At the r2SCAN ΔSCF on r2SCAN+rVV10 geometries level, a C atom (bonded to 2 H and 2 C; one of 2 alike) of intact adsorbed BuSH on clean (-111)-oriented monoclinic HfO2 surface (adsorbed at an areal density of 0.76/nm²) (remark: its lab check passed, but had no case like this) shows a C 1s binding energy (referenced to the vacuum level of the adsorbate-free surface, calibrated to one measured line) of 289.94 eV.